Calculated properties

With r²SCAN, we obtain for an O atom (bonded to 2 Ga and 2 Zn; 3.41 Å from the defect) at an O vacancy holding two H (charge 0; as two H on metals; the missing O was bonded to 2 Ga and 1 Zn; nearest metals Ga at 1.9 Å, Zn at 2.1 Å, Ga at 2.5 Å, Ga at 3.1 Å and Zn at 3.4 Å) in non-crystalline InGaZnO$_{4}$ (remark: such values missed their lab check; a learned potential made the glass) a quadrupole coupling C_Q of ¹⁷O of 3.23 MHz and a field-gradient asymmetry η of 0.43.